DFT results

1. WC-type WN, isolated Al solute atom: r2SCAN (remark: it replaces W) heat of solution at saturation 0.33 eV, change of volume -2.8 Å³ per solute atom
2. Cu₂GeS₃ (space group Imm2, #44), isolated As solute atom: r2SCAN (remark: it replaces S) heat of solution at saturation 0.19 eV, change of volume 4.3 Å³ per solute atom
3. NiPd3Si4 (space group P21/m), dilute Ta solute: r2SCAN (remark: it replaces Pd) heat of solution at saturation 1.38 eV, change of volume 4.0 Å³ per solute atom
4. Y2RhSi2 (space group C2/m), dilute Zn solute: r2SCAN (remark: it replaces Si) heat of solution at saturation 0.22 eV, change of volume 3.3 Å³ per solute atom
5. Ta₅B₆ (space group Cmmm, #65), isolated Al solute atom: r2SCAN (remark: it replaces Ta) heat of solution at saturation 0.84 eV, change of volume -2.6 Å³ per solute atom
6. theta-TaN, isolated Ru solute atom: r2SCAN (remark: it replaces Ta) heat of solution at saturation 2.36 eV, change of volume -0.5 Å³ per solute atom
7. AgAu₂ (space group Immm, #71), isolated V solute atom: r2SCAN (remark: it replaces Ag) heat of solution at saturation 0.48 eV, change of volume -1.5 Å³ per solute atom, solute moment 2.6 μB
8. W₅Si₃ (space group I4/mcm, #140), isolated Rh solute atom: r2SCAN (remark: it replaces W) heat of solution at saturation 0.92 eV, change of volume -0.8 Å³ per solute atom
9. BaNb₄O₆ (space group P4/mmm, #123), isolated Ni solute atom: r2SCAN (remark: it replaces Nb) heat of solution at saturation 2.41 eV, change of volume -5.5 Å³ per solute atom, solute moment 1.0 μB
10. Ba2Nb5O9 (space group P4/mmm), dilute Cu solute: r2SCAN (remark: it replaces Nb) heat of solution at saturation 2.06 eV, change of volume 0.5 Å³ per solute atom
11. V5Si3 (space group I4/mcm), dilute Hf solute: r2SCAN (remark: it replaces V) heat of solution at saturation 1.10 eV, change of volume 8.8 Å³ per solute atom
12. SrAu2Si2 (space group I4/mmm), dilute Co solute: r2SCAN (remark: it replaces Au) heat of solution at saturation 1.36 eV, change of volume -7.5 Å³ per solute atom, solute moment 1.5 μB
13. V3Au2 (space group I4/mmm), dilute Mn solute: r2SCAN (remark: it replaces Au) heat of solution at saturation 0.53 eV, change of volume -1.5 Å³ per solute atom, solute moment 4.1 μB
14. silver subfluoride (Ag₂F) (space group P-3m1, #164), isolated Mn solute atom: r2SCAN (remark: it replaces Ag) heat of solution at saturation 2.38 eV, change of volume 3.1 Å³ per solute atom, solute moment 4.0 μB
15. D019 Co3Pt (space group P63/mmc), dilute Al solute: r2SCAN (remark: it replaces Co) heat of solution at saturation 0.78 eV, change of volume 2.8 Å³ per solute atom
16. Ti₆O (space group P-31c, #163), isolated Cu solute atom: r2SCAN (remark: it replaces Ti) heat of solution at saturation 1.37 eV, change of volume -3.4 Å³ per solute atom
17. LuNi₄B (space group P6/mmm, #191), isolated Si solute atom: r2SCAN (remark: it replaces Ni) heat of solution at saturation -0.13 eV, change of volume 0.8 Å³ per solute atom
18. Cr5Si3 (space group I4/mcm), dilute P solute: r2SCAN (remark: it replaces Si) heat of solution at saturation 0.25 eV, change of volume -1.5 Å³ per solute atom
19. stannite Cu₂HgSnSe₄, isolated Mn solute atom: r2SCAN (remark: it replaces Hg) heat of solution at saturation 0.12 eV, change of volume -7.8 Å³ per solute atom, solute moment 4.3 μB
20. Nb₄N₅ (space group I4/m, #87), isolated Cu solute atom: r2SCAN (remark: it replaces Nb) heat of solution at saturation 1.28 eV, change of volume 0.5 Å³ per solute atom
21. Mo2C (space group Pbcn), dilute V solute on Mo's site: r2SCAN heat of solution at saturation 0.12 eV, change of volume -2.3 Å³ per solute atom
22. TiCuGe (space group Pnma, #62), isolated As solute atom: r2SCAN (remark: it replaces Ge) heat of solution at saturation 0.42 eV, change of volume -0.1 Å³ per solute atom
23. Zr₃Ge (space group P4₂/n, #86), dilute point defect B_Ge: r2SCAN heat of solution at saturation 0.82 eV, change of volume -11.4 Å³ per solute atom
24. C40 VSi₂, isolated Sb solute atom: r2SCAN (remark: it replaces Si) heat of solution at saturation 1.91 eV, change of volume 10.1 Å³ per solute atom
25. alpha-WB (space group I41/amd), dilute Cu solute: r2SCAN (remark: it replaces W) heat of solution at saturation 1.22 eV, change of volume -1.8 Å³ per solute atom
26. PdIn (space group Pm-3m), dilute Ta solute: r2SCAN (remark: it replaces In) heat of solution at saturation 0.73 eV, change of volume -0.5 Å³ per solute atom
27. YMoC2 (space group Pnma), dilute Cu solute: r2SCAN (remark: it replaces C) heat of solution at saturation 1.53 eV, change of volume 8.9 Å³ per solute atom
28. ScHf4N5 (space group I4/m), dilute V solute: r2SCAN (remark: it replaces Hf) heat of solution at saturation 0.03 eV, change of volume -3.2 Å³ per solute atom, solute moment 1.8 μB
29. L12 Ni₃Cu, isolated Mn solute atom: r2SCAN (remark: it replaces Cu) heat of solution at saturation -0.11 eV, change of volume 1.8 Å³ per solute atom, solute moment 3.5 μB
30. B20 FeGe, isolated P solute atom: r2SCAN (remark: it replaces Ge) heat of solution at saturation 0.37 eV, change of volume -3.8 Å³ per solute atom
31. AlB2-type MnB₂, isolated Al solute atom: r2SCAN (remark: it replaces Mn) heat of solution at saturation 0.87 eV, change of volume 2.1 Å³ per solute atom
32. Y₃NiIr₂In₃ (space group P-62m, #189), isolated Ca solute atom: r2SCAN (remark: it replaces Y) heat of solution at saturation 0.50 eV, change of volume 1.0 Å³ per solute atom